DFT results

DFT-PBE predicts that CrAsO4 (chromic arsenate) in I41md, No. 109 has a net spin moment of 0.00 μB/atom.
r2SCAN+rVV10 predicts that Na4HgF4 in I4/mmm, No. 139 has a net spin moment of 0.00 μB/atom.
r2SCAN+rVV10 gives LaBi in Fm-3m a net spin moment of 0.00 μB/atom.
DFT-r2SCAN predicts that CaSc2ThO6 in P21/m, No. 11 has a net spin moment of 0.00 μB/atom.
DFT-r2SCAN predicts that Ag2HgSiS4 in I-42m, No. 121 has a net spin moment of 0.00 μB/atom.
DFT-PBE gives ZnCrO4 (zinc chromate(VI)) in Cmcm, No. 63 a net spin moment of 0.00 μB/atom.
r2SCAN+rVV10 predicts that AgNbMoO6 in Pnma has a net spin moment of 0.00 μB/atom.
DFT-r2SCAN predicts that NaCu3HfS4 in P-43m, No. 215 has a net spin moment of 0.00 μB/atom.